Simulation summary

tetragonal AgGaSe2(103)/tetragonal AgAlSe2(103) heterojunction, fit 4 / HSE06 (remark: not checked against measurements) / valence band offset ΔEv (positive if lower in AgAlSe2) 0.25 eV / conduction band offset ΔEc (positive if lower in AgAlSe2) -0.67 eV